Calculated properties

r²SCAN predicts that Cr2CAs (space group R-3m) has a magnetic moment per atom of 0.00 μB/atom.
r²SCAN gives the Mg-Pt-Zn compound MgPt₂Zn₂ (space group P4/mbm) a spectral width of the indefinite-permittivity range of 0.00 eV and a ⟨ε_2^inter⟩ (800–2500 nm) of 33.